Simulation summary

Hf2Co7 [Fmmm] by r2SCAN+SOC -> magnetocrystalline anisotropy energy per unit volume 2.24 MJ/m³, E_MAE 0.23 meV per magnetic atom, magnetocrystalline anisotropy field μ₀H_A 5.7 T, κ (magnetic hardness) 1.71, theoretical maximum energy product 192 kJ/m³, spin magnetization 0.98 T
RbGeSbTe3 [P21/m] by r2SCAN+rVV10 -> average electron effective mass 0.29 m_0
HfTi2GaC [P4/mmm] by r2SCAN meta-GGA -> resistivity–mean free path product along the worst axis 19.0 ×10⁻¹⁶ Ω m², charge-current spin polarization P_j -42 %
Mg(ClO3)2·6H2O [P21/c] by r2SCAN+rVV10 -> shortest H–O distance 0.97 Å, shortest Cl–O distance 1.49 Å, shortest Mg–O distance 2.04 Å